tetragonal La2NiSnO6 (space group P4/mmm) by DFT-PBEsol -> energy of formation -2.35 eV per atom
trigonal TiAsCl (space group P3m1) by optB88-vdW -> energy of formation -1.08 eV per atom
PtNi3Pd2Si2 (space group Pm) by DFT-r2SCAN (remark: doubtful: it includes the strain energy of another functional's geometry) -> energy of formation -0.45 eV per atom
trigonal NaMnFeF6 (space group P321) by PBE+U -> energy of formation -2.88 eV per atom
trigonal TaSn2S6 (space group P-3m1) by rVV10 -> energy of formation -0.67 eV per atom
ZrHfH4 (space group C2/m) by MACE-MPA-0 (machine-learned potential) (remark: doubtful: it relaxed to a cell whose proportions differ from the given one's by over 8%) -> energy of formation -0.59 eV per atom
trigonal TiCrN2 (space group P-3m1) by PET-OMat-S (machine-learned potential) -> energy of formation -1.11 eV per atom
orthorhombic RuCo2PdSi8 (space group Pmmm) by DFT-PBE (remark: doubtful: it includes the strain energy of another functional's geometry) -> energy of formation -0.30 eV per atom